crystal & symmetry & system & functional & remark & result \\
\hline
quartz (silica) & P3221, no. 154 & point defect Fe_{Si}, net magnetization 5 μB (q = -1), 4 μB (q = -2) & DD-r²SCAN & such values missed their lab check & energy released on relaxing charge state -1 from the equilibrium geometry of charge state -2 to its own 1.32 eV; Huang–Rhys factor in charge state -1, starting from the geometry of charge state -2 27; effective phonon energy ħΩ in charge state -1, along the -1/-2 configuration coordinate 40 meV; energy released on relaxing charge state -2 from the equilibrium geometry of charge state -1 to its own 1.25 eV; Huang–Rhys factor in charge state -2, starting from the geometry of charge state -1 28; effective phonon energy ħΩ in charge state -2, along the -1/-2 configuration coordinate 36 meV \\
alpha-alumina & R-3c, no. 167 & point defect V_{Al}, total spin moment of 2 μB in the -1 charge state and 1 μB in the -2 charge state, with a metastable structure in the -1 charge state & HSE06 hybrid DFT & such values missed their lab check & energy released on relaxing charge state -1 from the equilibrium geometry of charge state -2 to its own 1.07 eV; Huang–Rhys factor in charge state -1, starting from the geometry of charge state -2 15; effective phonon energy ħΩ in charge state -1, along the -1/-2 configuration coordinate 60 meV; energy released on relaxing charge state -2 from the equilibrium geometry of charge state -1 to its own 1.32 eV; Huang–Rhys factor in charge state -2, starting from the geometry of charge state -1 18; effective phonon energy ħΩ in charge state -2, along the -1/-2 configuration coordinate 67 meV \\
IGZO & P2/m, no. 10 & point defect Hg_{Ga}, cation-ordered structure, total magnetic moment 1 μB for q = 0 and 0 μB for q = -1 & DD-r²SCAN & such values missed their lab check & energy released on relaxing charge state 0 from the equilibrium geometry of charge state -1 to its own 0.81 eV; Huang–Rhys factor in charge state 0, starting from the geometry of charge state -1 21; effective phonon energy ħΩ in charge state 0, along the 0/-1 configuration coordinate 32 meV; energy released on relaxing charge state -1 from the equilibrium geometry of charge state 0 to its own 0.88 eV; Huang–Rhys factor in charge state -1, starting from the geometry of charge state 0 24; effective phonon energy ħΩ in charge state -1, along the 0/-1 configuration coordinate 31 meV \\
4H-silicon carbide & P63mc, no. 186 & nearest-neighbor O_{C}–V_{Si} pair, C_h–Si_k site pair, total magnetization 1 μ_B (q = +1) and 2 μ_B (q = 0) & HSE06 hybrid DFT & may be a broken-symmetry spin state; such values missed their lab check & energy released on relaxing charge state +1 from the equilibrium geometry of charge state 0 to its own 0.27 eV; Huang–Rhys factor in charge state +1, starting from the geometry of charge state 0 3.9; effective phonon energy ħΩ in charge state +1, along the +1/0 configuration coordinate 56 meV; energy released on relaxing charge state 0 from the equilibrium geometry of charge state +1 to its own 0.26 eV; Huang–Rhys factor in charge state 0, starting from the geometry of charge state +1 3.9; effective phonon energy ħΩ in charge state 0, along the +1/0 configuration coordinate 55 meV \\
hafnium oxide & Pca21, no. 29 & point defect F_{O}, O site type: 3 × Hf at mean 2.10 Å, spin polarization 0 μB at q = +1 and 1 μB at q = 0 & HISS & one charge is never the lowest (negative U); from an extrapolated curve; such values missed their lab check & energy released on relaxing charge state 0 from the equilibrium geometry of charge state +1 to its own 0.95 eV; Huang–Rhys factor in charge state 0, starting from the geometry of charge state +1 25 \\
silicon & - & nearest-neighbor Ga_{Si}–C_{i} pair, total spin moment of 0 μB in the +1 charge state and 1 μB in the 0 charge state, with a metastable structure in the 0 charge state & r2SCAN meta-GGA & it has rearranged away from the named sites; such values missed their lab check & energy released on relaxing charge state +1 from the equilibrium geometry of charge state 0 to its own 0.43 eV \\
β-Si3N4 & P63/m & Ir on Si's site, net spin 0 μB at charge -3 and 1 μB at charge -4 & DD-r²SCAN & a lower electronic state was found; an unsure charge correction; such values missed their lab check & energy released on relaxing charge state -3 from the equilibrium geometry of charge state -4 to its own 1.28 eV; Huang–Rhys factor in charge state -3, starting from the geometry of charge state -4 43; effective phonon energy ħΩ in charge state -3, along the -3/-4 configuration coordinate 26 meV; energy released on relaxing charge state -4 from the equilibrium geometry of charge state -3 to its own 1.18 eV; Huang–Rhys factor in charge state -4, starting from the geometry of charge state -3 39; effective phonon energy ħΩ in charge state -4, along the -3/-4 configuration coordinate 26 meV \\
GaN (gallium nitride) & - & substitutional Tc impurity at the Ga site, total magnetic moment 1 μB for q = +1 and 0 μB for q = 0 & r2SCAN meta-GGA & such values missed their lab check & energy released on relaxing charge state +1 from the equilibrium geometry of charge state 0 to its own 0.45 eV; Huang–Rhys factor in charge state +1, starting from the geometry of charge state 0 7.8; effective phonon energy ħΩ in charge state +1, along the +1/0 configuration coordinate 49 meV; energy released on relaxing charge state 0 from the equilibrium geometry of charge state +1 to its own 0.43 eV; Huang–Rhys factor in charge state 0, starting from the geometry of charge state +1 7.6; effective phonon energy ħΩ in charge state 0, along the +1/0 configuration coordinate 48 meV \\
zinc-blende SiGe & F-43m & vacancy of Si, an ordered alloy, net spin 3 μB at charge -1 and 2 μB at charge -2 & DD-r²SCAN & the spin is unsure; such values missed their lab check & energy released on relaxing charge state -1 from the equilibrium geometry of charge state -2 to its own 0.19 eV; Huang–Rhys factor in charge state -1, starting from the geometry of charge state -2 15; effective phonon energy ħΩ in charge state -1, along the -1/-2 configuration coordinate 13 meV; energy released on relaxing charge state -2 from the equilibrium geometry of charge state -1 to its own 0.14 eV; Huang–Rhys factor in charge state -2, starting from the geometry of charge state -1 12; effective phonon energy ħΩ in charge state -2, along the -1/-2 configuration coordinate 12 meV \\
gallium phosphide & - & point defect W_{Ga}, net magnetization 2 μB (q = +1), 1 μB (q = 0) & HISS & such values missed their lab check & energy released on relaxing charge state +1 from the equilibrium geometry of charge state 0 to its own 0.09 eV; Huang–Rhys factor in charge state +1, starting from the geometry of charge state 0 3.5; effective phonon energy ħΩ in charge state +1, along the +1/0 configuration coordinate 23 meV; energy released on relaxing charge state 0 from the equilibrium geometry of charge state +1 to its own 0.10 eV; Huang–Rhys factor in charge state 0, starting from the geometry of charge state +1 3.5; effective phonon energy ħΩ in charge state 0, along the +1/0 configuration coordinate 24 meV \\
carbon & Fd-3m, no. 227 & point defect V_{C}, net magnetization 3 μB (q = -1), 2 μB (q = -2) & DD-r²SCAN & such values missed their lab check & energy released on relaxing charge state -1 from the equilibrium geometry of charge state -2 to its own 0.10 eV; Huang–Rhys factor in charge state -1, starting from the geometry of charge state -2 1.3; effective phonon energy ħΩ in charge state -1, along the -1/-2 configuration coordinate 81 meV; energy released on relaxing charge state -2 from the equilibrium geometry of charge state -1 to its own 0.10 eV; Huang–Rhys factor in charge state -2, starting from the geometry of charge state -1 1.2; effective phonon energy ħΩ in charge state -2, along the -1/-2 configuration coordinate 82 meV \\
beta-gallium oxide & - & point defect V_{Ga}, Ga site type: 4 × O at mean 1.84 Å, spin polarization 2 μB at q = +1 and 1 μB at q = 0 & DD-r²SCAN & the same atoms are lower as another defect; one charge is never the lowest (negative U); such values missed their lab check & energy released on relaxing charge state +1 from the equilibrium geometry of charge state 0 to its own 1.42 eV; Huang–Rhys factor in charge state +1, starting from the geometry of charge state 0 40; effective phonon energy ħΩ in charge state +1, along the +1/0 configuration coordinate 31 meV; energy released on relaxing charge state 0 from the equilibrium geometry of charge state +1 to its own 1.45 eV; Huang–Rhys factor in charge state 0, starting from the geometry of charge state +1 40; effective phonon energy ħΩ in charge state 0, along the +1/0 configuration coordinate 32 meV \\